Calculated properties

[r²SCAN] α-cristobalite-like CO2 [P4_12_12], (0 0 1) surface, 9.9 Å thin film: ionization potential (IP) = 9.45 eV